WMo3S8 [P-6m2] (+2% biaxial strain in the (0001) plane, other dimensions held) was studied in PBE+D3(BJ), where its energy relative to the unstrained structure equals 12.11 meV per atom and its ⟨σ_∥⟩ (tension positive) equals 5.374 GPa.
HfO2 [Pca21] (+0.8% biaxial strain in the (010) plane) was studied in PET-OMat-S (machine-learned potential), where its energy relative to the unstrained structure equals 1.689 meV per atom and its ⟨σ_∥⟩ (tension positive) equals 2.924 GPa.
Within PBE, W2MoO9 [Cmmm, orthorhombic] (under biaxial strain of +0.8% in the (100) plane) is found to have an energy relative to the unstrained structure of 2.509 meV per atom and a ⟨σ_∥⟩ (tension positive) of 3.559 GPa.
Within PBEsol, Pt4Pd3NiSi8 [Pm, monoclinic] (+3% equibiaxial strain in (001), other strain components zero) (remark: doubtful) is found to have an energy relative to the unstrained structure of 30.66 meV per atom.
SrPbCrNbO6 [F-43m, cubic] (-2.25% equibiaxial strain in (001), other strain components zero) was studied in PET-OMat-S (machine-learned potential), where its energy relative to the unstrained structure equals 16.95 meV per atom and its ⟨σ_∥⟩ (tension positive) equals -9.955 GPa.
Within LDA, SnGe [R-3m] (-1.5% biaxial strain in the (0001) plane) is found to have an energy relative to the unstrained structure of 4.704 meV per atom and a ⟨σ_∥⟩ (tension positive) of -1.869 GPa.
ordered Hf0.5Zr0.5MoSi [Pmc21, orthorhombic] (+1.6% equibiaxial strain in (001), other strain components zero) was studied in PET-OMat-S (machine-learned potential), where its energy relative to the unstrained structure equals 10.54 meV per atom and its ⟨σ_∥⟩ (tension positive) equals 6.090 GPa.
LiMg2 [P-3m1, trigonal] (ε_[11-20] = +1.5%, uniaxial) was studied in PET-OMat-S (machine-learned potential), where its energy relative to the unstrained structure equals 0.463 meV per atom and its stress along the uniaxial loading direction (positive for tension) equals 0.442 GPa.
trigonal Se [P3221] (-4.5% uniaxial strain along [1-100]) was studied in PET-OMAD-S+D3(BJ) (machine-learned potential), where its energy relative to the unstrained structure equals 5.193 meV per atom and its stress along the uniaxial loading direction (positive for tension) equals -1.577 GPa.
Within PBEsol, stannite copper cadmium tin selenide [I-42m, tetragonal] (under biaxial strain of +0.5% in the (001) plane) is found to have an energy relative to the unstrained structure of 0.105 meV per atom.
Within PET-OMAD-S (machine-learned potential), ordered In0.5Ga0.5P0.5As0.5 [P3m1, trigonal] (ε_[0001] = +0.75%, uniaxial) is found to have an energy relative to the unstrained structure of 0.564 meV per atom and a stress along the uniaxial loading direction (positive for tension) of 0.967 GPa.
A 2D slab of molybdenum(IV) selenide (MoSe2) (under an in-plane biaxial strain of -3%) was studied in PBE, where its energy relative to the unstrained structure equals 26.19 meV per atom and its mean in-plane stress (σ_xx + σ_yy)/2 (negative in compression) equals -4.558 N/m.